Computed values

Si diffusion along the Σ5 (310)[001] symmetric tilt grain boundary in bcc W
functional: RPBE
remark: the same calculation in r2SCAN missed its lab check
segregation energy relative to the most stable site in bulk W (negative = favourable): -1.05 eV

F diffusion along the W(110)/N-terminated TiN(111) coincidence interface, 14:13 lattice match, 0.8° rotation, strains of 0.8% and -2.2% in TiN
functional: r2SCAN
remark: this method missed its lab check; an idealized interface; metastable, as the host can rebuild around the defect
segregation energy relative to the most stable site in bulk W (negative = favourable): -3.82 eV